Crystal & Symmetry & Case & Theory & Remark & Result \\
\hline
vitreous GeS₂ & - & reaction Ge-S + HF → Ge-F + H-S of one molecule with one Ge-S bond, in the final state of the reaction at Ge in 4-fold S coordination, cleaving a typical 2.26 Å bond to S that linked 2 Ge at an angle of 82° & r2SCAN+rVV10 & a learned potential made the glass & net Bader charge of the germanium atom under attack 1.68 e; Bader charge q(S) of the leaving atom -0.27 e; net Bader charge on the reacting molecule's F -0.73 e; transferred-H Bader charge -0.01 e \\
cubic In₂O₃ & - & Al(In), In site, CN = 6 (O), d_avg = 2.19 Å, M = 1 μB (q = +1), 0 μB (q = 0), metastable at q = 0 & DD-r2SCAN & such barriers missed their lab check, and real ones can be far lower & classical barrier for electron capture at charge state +1 (configuration-coordinate diagram) 0.13 eV \\
clean (0001) surface of ruthenium in comparison with amorphous SiO₂ bearing 4.1 OH per square nanometer & - & initial uptake of tricarbonyl(1,3-cyclohexadiene)ruthenium after the inhibitor butylphosphonic acid (100 Pa; a full layer wherever it stays), partial pressure of the precursor: 10 Pa & transition-state theory on optB88-vdW//r2SCAN+rVV10 (no better than guessing on published processes) & r2SCAN+rVV10 missed its lab check on sticking probabilities; first steps on ideal surfaces, not a film's selectivity; one patch of a glass that a learned potential made; the slab has a lower form; this approach missed its lab check on selectivity; uptake on Ru(0001) is rough; uptake on SiO2 is rough & log10 of the uptake rate ratio of Ru(0001) to SiO₂ at 150 °C -56.7; log10 of the uptake rate ratio of Ru(0001) to SiO₂ at 250 °C -46.6 \\
gas-phase reaction GaEt3(NCMe) → GaEt3 + MeCN & - & NCMe: acetonitrile & CCSD(T)//PBE0-D3(BJ) & - & bond-breaking enthalpy at 298 K 46.4 kJ mol⁻¹ \\
Al5W & P6322 & randomly placed W vacancies, 6.2 per 100 lattice sites, or 38% of the W sites, atoms at rest, averaged over directions & PBEsol + Kubo-Greenwood & not checked against measurements & ρ0 127 micro-ohm cm; residual resistivity per unit defect concentration 20 μΩ cm per % of sites \\
HfZrO4 & P21 & As on Hf's site, an ordered alloy & DD-RSH-CAM & this method missed its lab check & most positive stable charge state 1 e; lowest stable defect charge state -1 e \\
Tl-doped SiGe (F-43m, 7.3×10²⁰ cm⁻³, 3.12% of Ge sites substituted) & - & ordered alloy, neutral dopants in a periodic supercell, undoped r2SCAN lattice parameters, without SOC & DFT-r2SCAN & not checked against measurements & E_VBM − EF 0.274 eV; depth of EF below the CB edge 0.912 eV \\
Ga vacancy with added H near the interface of amorphous SiO2 on amorphous InGaZnO4 (model 2) & - & 2.4 Å deep in a-InGaZnO₄, measured from interface 1 & DFT-r2SCAN & one site in one model; shallow levels aren't counted; the defect moves or rebonds away from this site; includes a wider rearrangement of the stack & thermodynamically stable charge state with EF at the valence band maximum of amorphous InGaZnO₄ 2 e; equilibrium defect charge in the n-type limit, EF = EC of amorphous InGaZnO₄ -2 e \\
CH₃CN(a) → CH₂CN(a) + H(a) on the Ni(111) facet & - & - & harmonic transition-state theory on RPBE//rev-vdW-DF2 & - & log10 of the forward rate constant in s⁻¹ at 200 °C 2.6; log10 of the forward rate constant in s⁻¹ at 300 °C 4.4; log10 of the forward rate constant in s⁻¹ at 400 °C 5.7; log10 of the reverse reaction rate per site in s⁻¹ at unit coverages and 300 °C 7.9; log10 of the probability of reaction per surface impingement from the gas at 300 °C -8.0 \\
Ga vacancy near the interface of Al2O3 on GaN(0001) & - & d = 6.1 Å from interface 1 into GaN, (0001) Ga-face of GaN abutting Al₂O₃, NN: 4 N & DFT-HSE06 & one site in one model; the defect moves or rebonds away from this site & net spin moment of the cell at charge +2 1 μB; smallest N-N interatomic distance across the vacant site (charge state +2) 1.42 Å; maximum Hirshfeld spin moment on a single atom (N), charge state +2 0.42 μB \\
(110)-oriented TiO₂/GeO₂ superlattice in the rutile structure & - & 2 and 1 cation planes in turn, stress-free, space group Cmmm, the ideal rutile cell's axes a ≤ b & PBEsol on r2SCAN+rVV10 geometries & not checked against measurements & mean Born effective charge Z*aa of Ti 5.70 e; average Z*bb(Ti) 5.70 e; mean Ti Born charge Z* parallel to the c axis 7.66 e; mean Born effective charge Z*aa of Ge 4.88 e; average Z*bb(Ge) 4.88 e; mean Ge Born charge Z* parallel to the c axis 4.47 e \\
surface decomposition of CH₃O* to HCHO* + H* on the Si termination of TiSi₂(111) in the C54 phase & - & - & harmonic transition-state theory on optB88-vdW//rev-vdW-DF2 & the same calculation in rev-vdW-DF2 missed its lab check on barriers & log10 of the forward rate constant in s⁻¹ at 200 °C -1.0; log10 of the forward rate constant in s⁻¹ at 300 °C 1.3; log10 of the forward rate constant in s⁻¹ at 400 °C 3.0; log10 of the reverse reaction rate per site in s⁻¹ at unit coverages and 300 °C 5.0 \\
clean W(110) & - & benzotriazole adsorbed, 1.13 nm² surface unit cell & optB88-vdW//r2SCAN+rVV10 & not checked against measurements & molecular E_ads, negative for exothermic adsorption -3.42 eV \\
dangling orbital on arsenic coordinated by two Ga and one Al in the vicinity of the interface that Al₂O₃ forms with the As-terminated (001) surface of GaAs & - & 1.0 Å into the GaAs from interface 2, the lower As-terminated (001) face of GaAs against Al2O3, total charge 0, reaction: among the atoms of As• + HF, a step that breaks As-H and Al-F and forms As-H and Al-F & HISS & one path at one site in one model; the dangling bond's spin starts on another atom; an end point may not be fully relaxed; not checked against measurements & energy of the initial state relative to the neutral passivated site alone and a free H atom -3.11 eV; energy of the final state relative to the neutral passivated site alone and a free H atom -1.94 eV \\
Pt & Fm3̄m & Sn_Pt at the (111) intrinsic stacking fault & DFT-r2SCAN & - & Bader charge of Sn at the site nearest the fault plane 1.28 e; dNN(Sn), site closest to fault plane 2.797 Å; net atomic charge of Sn from Bader analysis, far from the fault 1.31 e; nearest-neighbor distance of Sn far from the fault 2.791 Å; relaxation volume far from the fault 3.7 Å3 \\
gas-phase reaction Hf2Cl8 → 2 HfCl4 & - & - & ωB97M(2)//PBE0-D3(BJ) & not checked against measurements & ΔH_diss at 298 K 41.8 kJ mol⁻¹ \\
isolated neutral Al–Al atom pair & - & lowest state found, referenced to the free atoms & scalar-relativistic ωB97M-V & not checked against measurements & two-body interaction energy at 0.8 Å separation 106.0 eV; two-body interaction energy at 0.9 Å separation 69.08 eV; two-body interaction energy at 1 Å separation 47.26 eV; two-body interaction energy at 1.1 Å separation 33.59 eV; two-body interaction energy at 1.2 Å separation 24.48 eV; two-body interaction energy at 1.3 Å separation 17.94 eV \\
[Ge(C₆H₅O₇)(OH)₂(H₂O)]− in water & - & octahedral, singlet, ligand bound by 1 alcohol O and 2 carboxyl O, protonated at carboxyl O; ligand, in any protonation state: citrate & ωB97M-V/SMD//B3LYP-D4 with no outer waters & - & orbital energy of the HOMO -9.955 eV; orbital energy of the possibly diffuse LUMO 0.695 eV; implicit solvation energy -305.0 kJ mol⁻¹; molecular dipole moment referenced to the center of mass 9.49 D \\
substitutional O at the Si site 5.0 Å below the Si/Ti-terminated TiSi(210) surface & - & axes b < c < a & BEEF-vdW on rescaled rev-vdW-DF2 geometries & the same calculation in rev-vdW-DF2 missed its lab check on pure metals & energy to replace one silicon atom with oxygen, using gaseous H₂O minus H₂ as the source and solid silicon as the sink 0.76 eV \\
Mo(110)-(2×1)-O (θ = 1/2, 3-fold hollow sites) & - & O atom (bonded to N, and to Mo of the surface) of intact adsorbed N2O, areal coverage of 0.89 per square nanometer & PBEsol ΔSCF on r2SCAN+rVV10 geometries & not checked against measurements; at best metastable, as a reacted form is lower & O 1s binding energy plus the adsorbate-free surface's work function minus the 1s binding energy of O bonded to N in gaseous N₂O -5.61 eV \\
gas-phase reaction Rh(EtCp)(C2H4)2 → Rh(C2H4)2 + EtCp & - & - & ωB97M-V//PBE0-D3(BJ) & not checked against measurements; unsure, as CCSD(T) disagrees & bond-breaking enthalpy at 298 K 325.4 kJ mol⁻¹; free energy change ΔG for the reaction at 298 K, 1 bar 262 kJ mol⁻¹; free energy change ΔG for the reaction at 500 K, 1 bar 219 kJ mol⁻¹; free energy change ΔG for the reaction at 700 K, 1 bar 176 kJ mol⁻¹ \\
gaseous Al(MeCp)Me⁺ & - & singlet, cation of: methyl(methylcyclopentadienyl)aluminium & ωB97X-D3(BJ) & - & minimum center–ligand bond length r(Al–C) 1.910 Å; maximum Al–C distance (central atom to ligand) 2.143 Å; C-Al-MeCp angle 179 degrees \\
BH₃ on F-precovered Ru(0001) (11.8 F/nm²) & - & 1.02 nm² surface supercell & optB88-vdW//rev-vdW-DF2 & the same calculation in rev-vdW-DF2 missed its lab check on clean surfaces & adsorbate binding energy (negative = attractive) -1.15 eV; weakening of adsorption relative to the clean surface (positive if weaker) 1.61 eV \\
amorphous Al₂O₃ layer between (001)-oriented TiN electrodes with an additional 5.2 oxygen atoms per square nanometre & - & Ti atom (bonded to 6 N at 2.11 to 2.17 Å; 4.3 Å into the electrode from the electrode's outer plane) in a stack & PBEsol ΔSCF on r2SCAN geometries & atoms' shifts narrowly missed their lab check; one small model of the interface; the stack has a lower, rebuilt form & binding energy of the titanium 2p3/2 core level from the Fermi energy, calibrated using one experimental line 455.49 eV; Ti 2p core-level shift relative to the mean binding energy inside the electrode 0.01 eV; Ti 2p XPS shift (initial-state part, referenced to the average peak position inside the electrode) 0.01 eV; total minus initial-state Ti 2p core-level shift, both referenced to the mean line inside the electrode 0.00 eV \\